In the lab, Mg (P63/mmc) shows a highest zone-centre phonon of 7.23 THz (hcp, 290 K, Γ3+ mode, from force-constant fit to measured phonon data). PBE+D3 predicts that hcp magnesium (remark: without LO-TO splitting) has a highest Γ-point phonon frequency of 262 cm⁻¹.
LAK predicts that rhombohedral Ge$_{2}$ZrSnO$_{6}$ (R3m, no. 160) (+2% biaxial strain in the (10-10) plane) has an effective mass of electrons of 0.77 m_0.
PBEsol gives SnC (P63mc) a lattice parameter a of 3.556 angstrom, a lattice constant c of 11.63 angstrom, a density of 6.817 g cm⁻³ and an average nearest-neighbor distance ⟨d$_{NN}$⟩ of 2.177 angstrom.
PBEsol gives cubic TiHfLaKO$_{6}$ (F$\bar{4}$3m, no. 216) a lattice parameter a of 7.967 angstrom, a density of 6.572 g cm⁻³ and an average nearest-neighbor distance ⟨d$_{NN}$⟩ of 2.127 angstrom.
PBEsol predicts that trigonal ordered Ge$_{0.25}$Si$_{0.75}$ (P3m1, no. 156) (+1.6% uniaxial strain along [0001], other dimensions held) has a strain energy per atom of 3.164 meV/atom and an axial stress under uniaxial loading (tensile positive) of 3.076 GPa.
PBEsol gives cubic intermetallic ZrCo$_{2}$ (Fd$\bar{3}$m, no. 227) (remark: without LO-TO splitting) a highest Γ-point phonon frequency of 311 cm⁻¹.
PBE gives cubic ReMgSrBaO$_{6}$ (F$\bar{4}$3m, no. 216) (+1.5% uniaxial strain along [001]) a density of 6.650 g cm⁻³, an average nearest-neighbor distance ⟨d$_{NN}$⟩ of 2.140 angstrom, a smallest first-neighbour distance of magnesium of 2.082 angstrom, a largest Mg–ligand distance in the first coordination shell of 2.142 angstrom and an average transverse strain of -0.425 %.
LDA predicts that monoclinic ZrO2 (P21/c) (+1% uniaxial strain along [001]) (remark: doubtful) has a harmonic mean of the directional hole effective masses of 2.646 m_0.
PET-MAD-S 1.6 (machine-learned potential) predicts that tetragonal Nb$_{3}$Zr$_{3}$C$_{2}$N$_{4}$ (P4mm, no. 99) (-1.5% biaxial strain in the (001) plane) has a V/N of 11 Å³/atom.
PBE predicts that monoclinic platinum palladium nickel silicide Pt$_{2}$PdNiSi$_{4}$ (Pm, no. 6) (+1% uniaxial strain along [001]) has a near-Fermi-level density of states (DOS, window half-width ≈ 0.2 eV) of 0.317 states/eV per atom, a strain energy per atom of 0.731 meV/atom and an axial stress under uniaxial loading (tensile positive) of 1.440 GPa.
PBE predicts that h-tungsten trioxide (P6/mmm, no. 191) has a total-energy difference E − E_Pbca of 32.01 meV/atom.
LAK predicts that B4 magnesium selenide has a V/N of 27 Å³/atom.